Simulation summary

## Ta at the Σ11 (332)[1-10] symmetric tilt grain boundary in bcc Mo, substituting for Mo 2.5 Å from the boundary plane, one solute atom per 0.93 nm²
r2SCAN results
remark: this method missed its lab check
energy of the segregated solute minus that of the solute on a substitutional site in bulk Mo: 0.10 eV